Si, V_Si-S_Si complex, charge -1, spin 1/2, about Cs symmetry, nucleus: Si with 4 Si at 2.36 Å, 4.09 Å from the atom with the most spin, mean of 2 alike
functional: PBEsol on HSE06 geometries
remark: not a gapped ground state in this method; sensitive to the k-mesh; the isotropic part lacks core polarization
isotropic ²⁹Si hyperfine coupling a: -11.3 MHz
axial ²⁹Si hyperfine coupling b (A∥ = a + 2b): -0.92 MHz